According to HISS, tungsten on the gallium site near the interface of a-SiO2 on a-InGaZnO4 (0.3 Å into the amorphous InGaZnO4 from interface 1) (remark: one site in one model; shallow levels aren't counted) has an equilibrium trap charge state with EF at Ev of a-InGaZnO4 of 3 e and an equilibrium defect charge in the n-type limit, EF = EC of amorphous InGaZnO4 of 1 e.